tetragonal ordered Sc0.5Ga0.5N (space group P4/nmm, tetragonal), on the lattice of ScAlN2 / B1WC / calculated minimum direct band gap: 1.376 eV
tetragonal W3GeSi2 (space group P4/mmm, tetragonal) / LDA (VWN) / calculated band gap E_g: 0.00 eV
tetragonal AlAu8 (space group I4/mmm, tetragonal) / PBEsol+D3(BJ) (remark: doubtful) / average DOS within approximately ±0.2 eV of the Fermi level: 0.335 states/eV per atom
Li3Ga (space group Fm-3m) / HSE12s / average volume per atom: 16.2 A^3/atom
SbRh3 (space group Pm-3m), -1.2% biaxial strain in the (001) plane / LDA / lowest q = 0 optical phonon frequency ν_opt (minus sign if imaginary): 122.0 cm^-1
tetragonal ZrHfN2O (space group I4mm, tetragonal) / r2SCAN / lowest q = 0 optical phonon frequency ν_opt (minus sign if imaginary): 174.3 cm^-1 / Tr(κ_L)/3 at 300 K: 23.48 W/(m K) / average lattice thermal conductivity of the isotopically pure crystal at 300 K: 23.64 W/(m K)
tetragonal Ga2AgZr (space group P4/mmm, tetragonal) / rev-vdW-DF2 / average volume per atom: 17.5 A^3/atom
SrZn2InSi (space group I4mm) / PBEsol / calculated band gap E_g: 0.00 eV
L12 CrPd3 (space group Pm-3m) / PBEsol (remark: not the ground state) / average volume per atom: 14.1 A^3/atom
orthorhombic SnZnCu2S2Te2 (space group Fmm2, orthorhombic) / N12 (remark: without LO-TO splitting) / highest optical phonon frequency at Γ: 287 cm^-1
orthorhombic TiAgCuFr2S4 (space group C222, orthorhombic), +1% uniaxial strain along [010] / HSE06 / calculated band gap E_g: 2.50 eV
orthorhombic NiPtY (space group Imma, orthorhombic) / PBEsol / intrinsic resistivity at 300 K: 24.1 μΩ cm